DFT results

At the r²SCAN level, Tc as a dilute alloying solute in AlB2-type zirconium diboride (P6/mmm, no. 191) shows a Zr-site substitutional solution enthalpy of Tc of 0.42 eV, a heat of solution of technetium on the zirconium sublattice at the solubility limit of 1.84 eV and a ΔV per Tc-for-Zr substitution of -5.8 Å³.